{"compound": "amorphous InGaZnO4", "system": "Ga atom (bonded to 4 O; 3.93 Å from the defect) at an O vacancy (charge +2; the missing O was bonded to 2 In and 1 Ga; nearest metals In at 2.3 Å, In at 2.5 Å, Ga at 3.0 Å, In at 3.2 Å and Ga at 3.4 Å)", "method": "HSE06 on r²SCAN geometries", "remark": "such values missed their lab check; a learned potential made the glass", "⁷¹Ga QCC (C_Q) [MHz]": 17.1}